Calculated properties

* a-SiO2 surface at a coverage of 4.1 OH/nm², band of the Si-O stretch of OH bonded to Si (mixed with the bend of OH bonded to Si; motion of the slab's own bonds; the higher in wavenumber of 2 such; one mode per cell) at the reacting site before the step O-H* + SiMe3(NMe2) → O-SiMe2(NMe2)* + CH4, cell covering 1.5 square nanometres: rev-vdW-DF2 (remark: one small patch, and a learned potential made the glass) mean length of the stretching bonds 1.607 Å